Computed values

DFT-LDA run on Zr₄TiC₅ (space group I4/mmm), (001) surface plane, 11.5 Å thick (remark: doubtful: it includes the strain energy of another functional's geometry) finished: surface energy = 2.01 J/m2
HSE06 hybrid DFT run on HfGeSe (space group P4/nmm), (100) surface, 7.4 Å film finished: calculated band gap = 0.17 eV
rev-vdW-DF2 run on Mg3N2 (space group Ia-3), F substituting for N (site 1 of 2), 1 in 16 (remark: doubtful: it includes the strain energy of another functional's geometry) finished: substitution energy = -1.28 eV
HSE06 hybrid DFT run on In₂Ga₃Sb₅ (space group I4̄m2), neutral vacant In site, 30-atom cell, chemical potentials of the pure elements (remark: doubtful: it includes the strain energy of another functional's geometry) finished: defect formation energy = 2.83 eV
r2SCAN meta-GGA run on LuCo₃B₂ (space group P6/mmm), Y substituting for Lu, sublattice concentration 1/6 finished: substitution energy = 0.29 eV
PBEsol+U run on V2AgO6 (space group P-1), (100) surface, 10.4 Å film finished: work function = 6.55 eV
r2SCAN meta-GGA run on La₃YSc₂O₉ (space group Cm), F substituting for O (site 3 of 9), sublattice concentration 1/27 finished: net spin moment of the cell = 1 μB, largest spin moment on one atom = 0.057 μB
r2SCAN+SOC run on YScPt₂ (space group Fm3̄m) finished: energy of formation = -1.23 eV/atom
r2SCAN meta-GGA run on SrPt2In2 (space group P21/m), La substituting for Sr, 25% La finished: density of states within about 0.4 eV of the Fermi level = 0.464 states/eV per atom
r2SCAN meta-GGA run on InAl₄P₅ (space group I4̄m2), neutral Al antisite on the In site, supercell size: 50 atoms finished: mean outward shift of the defect site's first shell of neighbours = -0.145 Å, largest shift of a host atom = 0.145 Å
optB88-vdW run on Hf₃SiN (space group Cmcm) finished: density of states within about 0.2 eV of the Fermi level = 0.392 states/eV per atom
DFT-LDA run on perite (PbBiO₂Cl), (110) surface plane, 20.4 Å thick finished: surface energy = 0.59 J/m2
HSEsol run on La₆SnBi (space group P4/mmm) finished: density of states within about 0.4 eV of the Fermi level = 1.031 states/eV per atom
DFT (PBEsol) run on Mn4FeAl5 (space group P4/mmm), (110) surface, 7.9 Å film finished: mean distance to the nearest neighbour = 2.510 Å, distance between the film's outermost nuclei = 6.383 Å, shortest distance between two atoms = 2.431 Å
r2SCAN meta-GGA run on Ag₃Te (space group Pm3̄m) finished: lattice constant a = 4.316 Å
EV93 run on CdZn₄Se₄Te (space group Imm2), (010) surface plane, 8.2 Å thick finished: electron affinity = 3.29 eV
TM run on LaCuAuGe₂ (space group I4̄m2), (100) surface plane, 4.3 Å thick finished: density of states within about 0.2 eV of the Fermi level = 0.368 states/eV per atom
r2SCAN meta-GGA run on cubic copper nitride, Mg substituting for Cu, sublattice concentration 1/24 finished: lattice constant a = 3.795 Å, mean distance from the doped site to its 2 nearest neighbours = 1.982 Å, change in volume per atom = 0.479 %
PET-OMat-S (machine-learned potential) run on Co₄NiCu₃ (space group R3̄m), neutral vacant Co site (next to 6 Co, 4 Cu and 2 Ni), 32-atom cell, chemical potentials of the pure elements finished: defect formation energy = 1.52 eV
vdW-DF-cx run on RhBiSe (space group P2₁3), (001) surface plane, 6.3 Å thick (remark: doubtful: it includes the strain energy of another functional's geometry) finished: surface energy = 0.92 J/m2
PET-MAD-S 1.6 (machine-learned potential) run on PdAu₃Cu₂In₃ (space group P6̄2m) finished: volume = 17.3 Å³/atom
HSE06 hybrid DFT run on KCuH₂ (space group I4̄2d), Zn substituting for Cu, sublattice concentration 1/8 finished: calculated widest gap near the Fermi level = 3.346 eV, calculated gap between filled and empty levels = 0.000 eV
HSE06 hybrid DFT run on Ti₃Pd₃GeSi₂ (space group Imm2) finished: median energy of the optical transitions = 3.049 eV
HSE06 hybrid DFT run on SnGeO4 (space group Cmmm), Al substituting for Sn, 25% Al finished: calculated widest gap near the Fermi level = 2.793 eV, calculated gap between filled and empty levels = 0.000 eV, largest spin moment on one atom = 0.245 μB